When BeCrLa3S7 [P63] is calculated with r²SCAN shifted to the HSE06 gap, the n_∞ is 2.57, the optical dielectric constant is 6.61, the optical constant n at 589 nm is 2.83, the Δn (long-wavelength limit) is 0.030, the double refraction for 589 nm light is 0.093 and the direct absorption edge (α = 1 μm⁻¹) is 2.24 eV.
We ran r²SCAN shifted to the HSE06 gap on CuF6H2Hg [P21/c] and found that its n_∞ is 1.51, its optical dielectric constant is 2.29, its optical constant n at 589 nm is 1.53, its Δn (long-wavelength limit) is 0.139, its double refraction for 589 nm light is 0.147 and its ν_d is 53.